Calculated properties

* SnNbSe2 in P-6m2: r2SCAN energy width of the hyperbolic regime 0.28 eV, CIE 1976 a,b chroma 5, L* value 70.2, CIE a* 5, b* value -1, smallest principal plasma frequency ħω_p 1.96 eV
* Co3Al2B2 in P2/m, No. 10: r2SCAN energy width of the hyperbolic regime 0.00 eV, CIE 1976 a,b chroma 2, L* value 72, CIE a* 1, b* value 2, smallest principal plasma frequency ħω_p 2.39 eV
* Co7Pt3 in C2/m: r2SCAN energy width of the hyperbolic regime 0.00 eV, CIE 1976 a,b chroma 2, L* value 84, CIE a* 1, b* value 2, smallest principal plasma frequency ħω_p 5.52 eV
* SrCoGa4 in Pmma, No. 51: r2SCAN energy width of the hyperbolic regime 0.00 eV, CIE 1976 a,b chroma 1, L* value 79.8, CIE a* 0.00, b* value 0.0, smallest principal plasma frequency ħω_p 3.20 eV
* Ca6Zn2In in Immm, No. 71: r²SCAN+rVV10 energy width of the hyperbolic regime 0.00 eV, CIE 1976 a,b chroma 5, L* value 83, CIE a* 0.00, b* value 5, smallest principal plasma frequency ħω_p 2.02 eV
* ZrTa5C5 in C2/m, No. 12: r2SCAN energy width of the hyperbolic regime 0.00 eV, CIE 1976 a,b chroma 3, L* value 76, CIE a* -2, b* value 3, smallest principal plasma frequency ħω_p 3.49 eV
* CaCr4C4 in I4/m, No. 87: r2SCAN energy width of the hyperbolic regime 0.00 eV, CIE 1976 a,b chroma 7, L* value 73.7, CIE a* 1, b* value 6, smallest principal plasma frequency ħω_p 2.04 eV
* VMo2Re in Immm: r2SCAN energy width of the hyperbolic regime 0.00 eV, CIE 1976 a,b chroma 3, L* value 79.3, CIE a* 2, b* value -2, smallest principal plasma frequency ħω_p 6.97 eV
* YZr3Ir2 in Fd-3m: r2SCAN energy width of the hyperbolic regime 0.00 eV, CIE 1976 a,b chroma 2, L* value 80, CIE a* -1, b* value -2, smallest principal plasma frequency ħω_p 1.99 eV
* VNiSi in Pnma: r2SCAN energy width of the hyperbolic regime 0.00 eV, CIE 1976 a,b chroma 2, L* value 77, CIE a* -1, b* value 1, flat-surface solar absorptance 46 %
* Pd5Se4 in P21/c: r2SCAN energy width of the hyperbolic regime 0.00 eV, CIE 1976 a,b chroma 8, L* value 80, CIE a* 1, b* value 8, smallest principal plasma frequency ħω_p 2.53 eV
* VMo4Si3 in I4/mcm, No. 140: r2SCAN energy width of the hyperbolic regime 0.00 eV, CIE 1976 a,b chroma 2, L* value 78.5, CIE a* 2, b* value 0.0, smallest principal plasma frequency ħω_p 2.99 eV
* Ca2IrO4 in P-62m, No. 189: r2SCAN energy width of the hyperbolic regime 0.46 eV, CIE 1976 a,b chroma 4, L* value 49, CIE a* -4, b* value -1, flat-surface solar absorptance 82 %
* Zr5Ge4 in P4_12_12, No. 92: r2SCAN energy width of the hyperbolic regime 0.00 eV, CIE 1976 a,b chroma 4, L* value 75, CIE a* -1, b* value 4, smallest principal plasma frequency ħω_p 1.44 eV
* Hf3TiC4 in R-3m: r2SCAN energy width of the hyperbolic regime 0.00 eV, CIE 1976 a,b chroma 4, L* value 71, CIE a* 2, b* value 3, smallest principal plasma frequency ħω_p 3.68 eV
* Sc3SbSe2 in P-3m1: r2SCAN energy width of the hyperbolic regime 0.00 eV, CIE 1976 a,b chroma 8, L* value 64, CIE a* 3, b* value 7, smallest principal plasma frequency ħω_p 3.24 eV